formula; space group; theory; result
MgPd5Si; P4/mmm; r2SCAN; "bare intraband plasma frequency ħω_p 5.22 eV; minimum unscreened ħω_p over polarizations 4.88 eV; plasmonic quality factor −ε1/ε2 at 633 nm 0.19; solar absorptance αs (opaque) 39 %; visible transmittance T_vis at a film thickness of 10 nm 23 %; hyperbolic spectral bandwidth Δ(ħω) 0.00 eV"
Na3LiF4; Cmmm; r2SCAN; conduction-band effective mass 0.63 m0
ScMgRh; I4mm; r2SCAN; ρλ along the worst axis 72.4 ×10⁻¹⁶ Ω m²
SrCeAg2F8; Pmmm; r2SCAN shifted to the HSE06 gap; "n (E ∥ a, λ = 589 nm) 1.99; real part of the refractive index for E ∥ b at 589 nm 2.21; refractive index for 589 nm light polarised parallel to the c-axis 1.58"
Fe2WO6; Pbcn; r2SCAN+U; "electron effective mass along the a axis 3.0 m0; me*[001] 3.6 m0"
CrTa2O5N; Cmmm; HSE06; calculated E_gap 2.90 eV
Li2Ba2SbP; P-6m2; r2SCAN+rVV10; "E above hull 27 meV/atom; cohesive energy 3.44 eV atom⁻¹; density 4.29 g/cm^3; ΔEf with SOC -1.106 eV atom⁻¹"
Ba4Hg3Tl; I4/mmm; r2SCAN; mean atomic volume 36.8 Å³ per atom